* La2Pd3NiAl2 (P3m1): PET-OMat-S (machine-learned potential) lowest optical phonon at the zone centre (negative if imaginary) 53.19 cm⁻¹
* V2Pt2S6TeSe (Cm): rVV10 net magnetic moment 0.2 μB/atom
* tetragonal Mg2AgInSe4 (#121), 2 GPa: PET-OMat-S+D3(BJ) (machine-learned potential) volume 26 Å³/atom
* B2 CoAl (Pm-3m): GW (G0W0@PBEsol) density of states within about 0.2 eV of the Fermi level 0.409 states/eV per atom, mean Fermi velocity 2.516 10⁵ m/s
* Al2Ga2GeO8 (C2/m): DFT-LDA (remark: doubtful: it includes the strain energy of another functional's geometry) formation energy -2.6 eV/atom
* B3P2N (P3m1): DFT-LDA (remark: doubtful: it includes the strain energy of another functional's geometry) formation energy -0.4 eV/atom
* cubic Cs2MgCdBr6 (#225): r2SCAN meta-GGA lowest optical phonon at the zone centre (negative if imaginary) 21.44 cm⁻¹
* tetragonal Cs2TeCl4I2 (#87): DD-r²SCANH computed band gap 3.1 eV
* alpha-TiPt, +2% (001) biaxial strain, out-of-plane dimension fixed: MACE-MPA-0 (machine-learned potential) energy relative to the unstrained cell 15.58 meV/atom, mean in-plane stress, positive in tension 7.535 GPa
* tetragonal Nb2Pd (#140): r²SCAN+D3(BJ)-ATM volume 17 Å³/atom
* monoclinic MoOBr2I2 (#12), (001) in-plane biaxial strain of -0.75%: HSE06 hybrid DFT computed band gap 0.0 eV
* orthorhombic CoPtB2 (#38): HSE06 hybrid DFT bulk modulus 311 GPa
* monoclinic CdHgZn2Te4 (#8): r2SCAN meta-GGA hole mass (harmonic mean over directions) 0.203 m_e
* orthorhombic V3Mo (#63): PBEsol+DMFT largest lasting moment of a d shell in the paramagnet 0.369 μB, largest instantaneous moment of a d shell 1.930 μB, mass enhancement of the quasiparticles 1.301
* RbYIn2Cl6 (R3): GGA-PBEsol volume 33 Å³/atom
* half-Heusler ZrIrAs: r²SCAN0 volume 19 Å³/atom
* trigonal NbVW (#164): HISS (remark: doubtful: it relaxed to a cell whose proportions differ from the given one's by over 8%) elastic constant C33 281.3 GPa, elastic constant C44 78.15 GPa, highest zone-centre vibration of the computed cell 301.8 cm⁻¹, energy of mixing from V2W and Nb2W in the P-3m1 structure 33.66 meV/atom, Poisson's ratio (Hill average) 0.361, longitudinal speed of sound in a polycrystal 5.261 km/s
* monoclinic MnWPt10 (#12): r2SCAN meta-GGA (remark: not the ground state; doubtful) density of states within about 0.4 eV of the Fermi level 0.844 states/eV per atom, energy of mixing from WPt5 and MnPt5 in the Cmmm structure -14.81 meV/atom
* NbNi2Si2 (I4/mmm): r2SCAN meta-GGA volume 13 Å³/atom
* tetragonal Ba4AuGa (#123): MACE-MPA-0 (machine-learned potential) shear modulus (Hill average) 9.97 GPa, Young's modulus (Hill average) 24.80 GPa, elastic constant C11 40.38 GPa, elastic constant C12 4.03 GPa, elastic constant C13 9.63 GPa, elastic constant C33 21.46 GPa
* Ga2Al3N5 (I4/mmm), at 4 GPa: PET-OMAD-S (machine-learned potential) volume 9 Å³/atom
* rhombohedral SrCaBr2 (#166), -1.5% axial strain in the [1-100] direction: BLYP (remark: without LO-TO splitting) highest zone-center phonon frequency 172 cm-1
* V4MoAl (P4/mmm): PET-MAD-S 1.6 (machine-learned potential) formation energy -0.1 eV/atom
* tetragonal Zr2AgAs4 (#115): OFR2 density of states within about 0.2 eV of the Fermi level 0.186 states/eV per atom
* tetragonal YSc2In3 (#123): GGA-PBEsol volume 23 Å³/atom
* GeSi2 (I41/amd), -2% uniaxial strain along [100]: sX-LDA computed band gap 0.5 eV
* monoclinic YScO4 (#8), (010) in-plane biaxial strain of +1%: SOGGA mean electronic relative permittivity 4.614, long-wavelength refractive index (mean over directions) 2.148
* hexagonal Ba2Ag2AsBi (#187): PET-MAD-S 1.6 (machine-learned potential) bulk modulus 42 GPa
* 2H-CuAlO2 (#194): GAM formation energy -1.6 eV/atom
* tetragonal Nb4Ni4SiGe3 (#107), -0.75% axial strain in the [110] direction: r2SCAN meta-GGA density of states within about 0.4 eV of the Fermi level 0.691 states/eV per atom, energy relative to the unstrained cell 0.397 meV/atom, uniaxial stress, positive in tension -1.371 GPa
* rhombohedral RbB2NbO6 (#148): MACE-MPA-0 (machine-learned potential) (remark: doubtful) bulk modulus 58 GPa
* rhombohedral GeSiC2 (#160): PET-OMAD-S (machine-learned potential) elastic constant C44 139.2 GPa, Poisson's ratio (Hill average) 0.183, Vickers hardness (empirical estimate) 23.74 GPa, longitudinal speed of sound in a polycrystal 9.319 km/s, transverse speed of sound in a polycrystal 5.806 km/s, elastic Debye temperature 853.8 K